Simulation summary

r2SCAN gives Au₃Pb (Fm3̄m, no. 225) a calculated band gap of 0.00 eV.
HSE06@PBE gives orthorhombic InS (+3% shear strain between [100] and [001]) a calculated band gap of 1.51 eV. In experiments on unstrained InS (orthorhombic, Pnnm), the band gap is 1.9 eV.